First-principles data

| compound | system | theory | remark | nuclear quadrupole coupling constant C_Q of ¹⁷O [MHz] | EFG asymmetry parameter η |
|---|---|---|---|---|---|
| InGaZnO4 in a low-density amorphous state at 4.75 g/cm³ | O atom (bonded to 2 In, 1 Ga and 1 Zn; 3.42 Å from the defect) at an O vacancy (charge +2; the missing O was bonded to 1 In, 1 Ga and 1 Zn; nearest metals Zn at 1.7 Å, In at 2.3 Å, Ga at 2.3 Å, Ga at 3.3 Å and Zn at 3.5 Å) | r²SCAN | such values missed their lab check; a learned potential made the glass | 3.08 | 0.46 |